| Crystal | Symmetry | Method | Remark | Hole conductivity effective mass (directional harmonic mean) [m₀] |
|---|---|---|---|---|
| N4Nb3Ta | Pmm2, No. 25 | PBE | doubtful | 0.859 |
| Al4AsP3 | Amm2, No. 38 | PBEsol | - | 0.308 |